First-principles data

Ti₂WHfO₈ (space group P-4m2, No. 115) was studied in WC, where its formation energy equals -2.9 eV/atom.
Within DFT (PBEsol), CuMgP (space group P6₃mc, No. 186) is found to have a hole mass (harmonic mean over directions) of 0.195 m_e, a shear modulus (Hill average) of 43.90 GPa, a Young's modulus (Hill average) of 114.4 GPa, an elastic constant C11 of 178.6 GPa and an elastic constant C12 of 102.3 GPa.
Within TM, LaSrBaO₃ (space group C2/c, No. 15) (remark: doubtful: it includes the strain energy of another functional's geometry) is found to have a formation energy of -2.8 eV/atom.
Within r2SCAN+D3(BJ), P on the C site (P_C) in NaCN₄H₃O (space group Pmma, No. 51) (site fraction 1/4) is found to have a net spin moment of the cell of 1 μB and a largest spin moment on one atom of 0.210 μB.
Within r2SCAN+D3(BJ)+SOC, an atomically thin sheet of AcFBrI (space group R3m, No. 160) (1L nanosheet) (remark: doubtful) is found to have an ionization potential of 6.6 eV.
Sr on the Ba site (Sr_Ba) (10-fold site) in BaHBr₂ (space group P2/m, No. 10) (site fraction 1/8) was studied in DFT (LDA) (remark: doubtful: it includes the strain energy of another functional's geometry), where its substitution energy equals 0.3 eV.
Fe on the Ca site (Fe_Ca) (site 1 of 2) in calcium orthovanadate (Ca₃V₂O₈) (space group C2/m, No. 12) (site fraction 1/12) was studied in r2SCAN+rVV10 (remark: doubtful: the cell's symmetry or starting geometry may have kept it from a lower structure), where its computed widest gap near the Fermi level equals 1.723 eV and its computed gap between filled and empty levels equals 1.002 eV. In experiments on undoped Ca3V2O8 (R3c), the optical gap is 3.5 eV (fundamental absorption boundary, optical absorption).
Within hybrid DFT (HSE06), the (100) facet of InY₄Se₃ (space group I4/mmm, No. 139) (t_film = 8.7 Å) is found to have a computed band gap of 0.0 eV.